Calculated properties

According to DFT-r2SCAN, Tl2HgSnTe4 (#121) has a high-frequency dielectric constant ε∞ (r2SCAN) of 13.74.

At the DFT-r2SCAN level, Y(OH)2Cl (#11) shows a high-frequency dielectric constant ε∞ (r2SCAN) of 3.32.

According to DFT-r2SCAN, Cs2AgBiCl6 double perovskite (Fm-3m) has a high-frequency dielectric constant ε∞ (r2SCAN) of 3.84.

At the DFT-r2SCAN level, Be4OF6 (#5) shows a high-frequency dielectric constant ε∞ (r2SCAN) of 1.99.

At the DFT-r2SCAN level, dilithium oxalate (Li2C2O4) (#12) shows a high-frequency dielectric constant ε∞ (r2SCAN) of 2.39.

At the DFT-r2SCAN level, TaMoTcTe6 (#1) shows a high-frequency dielectric constant ε∞ (r2SCAN) of 16.50.

At the DFT-r2SCAN level, CsLiBeTe2 (Cmme) shows a high-frequency dielectric constant ε∞ (r2SCAN) of 4.88.

At the DFT-r2SCAN level, silver disilicate (Ag6Si2O7) (#13) shows a high-frequency dielectric constant ε∞ (r2SCAN) of 5.26.